Q: What does r2SCAN give for monoclinic calcium metavanadate (C2/m)?
A: The lattice thermal conductivity κa at 300 K from r2SCAN BTE calculations is 2.06 W/m·K, the κL along b at 300 K (r2SCAN, phonon BTE) is 6.88 W/m·K, the κL along c at 300 K (r2SCAN-BTE) is 3.41 W/m·K, the mean free path above which phonons carry half of the heat at 300 K (Boltzmann transport, r²SCAN) is 6.7 nm, the isotope-pure κph at T = 300 K, averaged over directions (BTE, r2SCAN) is 4.06 W/m·K and the four-phonon scattering rate of heat-carrying phonons normalized to their total rate at 300 K (Boltzmann equation, r2SCAN functional) is 21.8 %.

Q: What does r2SCAN give for cubic ordered Mg0.75Zn0.25O (Pm-3m)?
A: The lattice thermal conductivity κa at 300 K from r2SCAN BTE calculations is 22.95 W/m·K, the κL along b at 300 K (r2SCAN, phonon BTE) is 22.95 W/m·K, the κL along c at 300 K (r2SCAN-BTE) is 22.95 W/m·K, the mean free path above which phonons carry half of the heat at 300 K (Boltzmann transport, r²SCAN) is 144.8 nm, the isotope-pure κph at T = 300 K, averaged over directions (BTE, r2SCAN) is 23.83 W/m·K and the four-phonon scattering rate of heat-carrying phonons normalized to their total rate at 300 K (Boltzmann equation, r2SCAN functional) is 9.1 %.

Q: What does r2SCAN+rVV10 give for GdSbTe3 (R3m) (remark: without scattering by spins)?
A: The lattice thermal conductivity κa at 300 K from r2SCAN BTE calculations is 2.77 W/m·K, the κL along b at 300 K (r2SCAN, phonon BTE) is 2.77 W/m·K, the κL along c at 300 K (r2SCAN-BTE) is 0.97 W/m·K, the isotope-pure κph at T = 300 K, averaged over directions (BTE, r2SCAN) is 2.19 W/m·K and the largest principal value of the r2SCAN BTE lattice thermal conductivity tensor at 300 K is 2.77 W/m·K.

Q: What does r2SCAN+rVV10 give for tetragonal Ag2 Cd1 Si1 Te4 (I-42m)?
A: The lattice thermal conductivity κa at 300 K from r2SCAN BTE calculations is 0.81 W/m·K, the κL along b at 300 K (r2SCAN, phonon BTE) is 0.81 W/m·K, the κL along c at 300 K (r2SCAN-BTE) is 0.63 W/m·K, the mean free path above which phonons carry half of the heat at 300 K (Boltzmann transport, r²SCAN) is 14.8 nm, the isotope-pure κph at T = 300 K, averaged over directions (BTE, r2SCAN) is 0.76 W/m·K and the four-phonon scattering rate of heat-carrying phonons normalized to their total rate at 300 K (Boltzmann equation, r2SCAN functional) is 32.0 %.

Task: estimate the r2SCAN result for orthorhombic Se5 Tb2 Zr1 (Pnma).
Answer: lattice thermal conductivity κa at 300 K from r2SCAN BTE calculations 1.49 W/m·K, κL along b at 300 K (r2SCAN, phonon BTE) 1.94 W/m·K, κL along c at 300 K (r2SCAN-BTE) 1.90 W/m·K, mean free path above which phonons carry half of the heat at 300 K (Boltzmann transport, r²SCAN) 26.0 nm, isotope-pure κph at T = 300 K, averaged over directions (BTE, r2SCAN) 1.80 W/m·K and four-phonon scattering rate of heat-carrying phonons normalized to their total rate at 300 K (Boltzmann equation, r2SCAN functional) 3.9 %

Task: estimate the r2SCAN result for BaZnOS (Cmcm).
Answer: lattice thermal conductivity κa at 300 K from r2SCAN BTE calculations 3.33 W/m·K, κL along b at 300 K (r2SCAN, phonon BTE) 2.56 W/m·K, κL along c at 300 K (r2SCAN-BTE) 4.09 W/m·K, mean free path above which phonons carry half of the heat at 300 K (Boltzmann transport, r²SCAN) 26.2 nm, isotope-pure κph at T = 300 K, averaged over directions (BTE, r2SCAN) 3.35 W/m·K and four-phonon scattering rate of heat-carrying phonons normalized to their total rate at 300 K (Boltzmann equation, r2SCAN functional) 9.4 %

Task: estimate the r2SCAN result for cubic Mg6 O8 Si1 (Fm-3m).
Answer: lattice thermal conductivity κa at 300 K from r2SCAN BTE calculations 16.98 W/m·K, κL along b at 300 K (r2SCAN, phonon BTE) 16.98 W/m·K, κL along c at 300 K (r2SCAN-BTE) 16.98 W/m·K, mean free path above which phonons carry half of the heat at 300 K (Boltzmann transport, r²SCAN) 42.0 nm, isotope-pure κph at T = 300 K, averaged over directions (BTE, r2SCAN) 17.54 W/m·K and four-phonon scattering rate of heat-carrying phonons normalized to their total rate at 300 K (Boltzmann equation, r2SCAN functional) 3.3 %

Q: What does r2SCAN give for orthorhombic Mo1 N2 Pr1 (Pnma) (remark: without scattering by electrons; metallic, and in good metals electrons carry most of the heat; the lattice part leaves out scattering by electrons, so may be too high)?
A: The lattice thermal conductivity κa at 300 K from r2SCAN BTE calculations is 7.83 W/m·K, the κL along b at 300 K (r2SCAN, phonon BTE) is 17.80 W/m·K, the κL along c at 300 K (r2SCAN-BTE) is 5.34 W/m·K, the isotope-pure κph at T = 300 K, averaged over directions (BTE, r2SCAN) is 10.57 W/m·K and the largest principal value of the r2SCAN BTE lattice thermal conductivity tensor at 300 K is 17.80 W/m·K.

Task: estimate the r2SCAN+rVV10 result for 1T-zirconium diselenide.
Answer: lattice thermal conductivity κa at 300 K from r2SCAN BTE calculations 11.01 W/m·K, κL along b at 300 K (r2SCAN, phonon BTE) 11.01 W/m·K, κL along c at 300 K (r2SCAN-BTE) 2.22 W/m·K, mean free path above which phonons carry half of the heat at 300 K (Boltzmann transport, r²SCAN) 52.6 nm, isotope-pure κph at T = 300 K, averaged over directions (BTE, r2SCAN) 8.22 W/m·K and four-phonon scattering rate of heat-carrying phonons normalized to their total rate at 300 K (Boltzmann equation, r2SCAN functional) 6.0 %

Task: estimate the r2SCAN result for cubic Hf1 O8 Sr6 (Fm-3m).
Answer: lattice thermal conductivity κa at 300 K from r2SCAN BTE calculations 4.83 W/m·K, κL along b at 300 K (r2SCAN, phonon BTE) 4.83 W/m·K, κL along c at 300 K (r2SCAN-BTE) 4.83 W/m·K, mean free path above which phonons carry half of the heat at 300 K (Boltzmann transport, r²SCAN) 43.9 nm, isotope-pure κph at T = 300 K, averaged over directions (BTE, r2SCAN) 4.85 W/m·K and four-phonon scattering rate of heat-carrying phonons normalized to their total rate at 300 K (Boltzmann equation, r2SCAN functional) 4.9 %

Q: What does r2SCAN give for orthorhombic magnesium sulfite (Pnma)?
A: The lattice thermal conductivity κa at 300 K from r2SCAN BTE calculations is 6.35 W/m·K, the κL along b at 300 K (r2SCAN, phonon BTE) is 8.31 W/m·K, the κL along c at 300 K (r2SCAN-BTE) is 7.05 W/m·K, the mean free path above which phonons carry half of the heat at 300 K (Boltzmann transport, r²SCAN) is 15.5 nm, the isotope-pure κph at T = 300 K, averaged over directions (BTE, r2SCAN) is 7.33 W/m·K and the four-phonon scattering rate of heat-carrying phonons normalized to their total rate at 300 K (Boltzmann equation, r2SCAN functional) is 7.3 %.

Q: What does r2SCAN give for monoclinic Al1 B4 Bi1 Ga2 O12 (C2)?
A: The lattice thermal conductivity κa at 300 K from r2SCAN BTE calculations is 6.22 W/m·K, the κL along b at 300 K (r2SCAN, phonon BTE) is 6.31 W/m·K, the κL along c at 300 K (r2SCAN-BTE) is 6.33 W/m·K, the mean free path above which phonons carry half of the heat at 300 K (Boltzmann transport, r²SCAN) is 20.2 nm, the isotope-pure κph at T = 300 K, averaged over directions (BTE, r2SCAN) is 6.33 W/m·K and the four-phonon scattering rate of heat-carrying phonons normalized to their total rate at 300 K (Boltzmann equation, r2SCAN functional) is 6.1 %.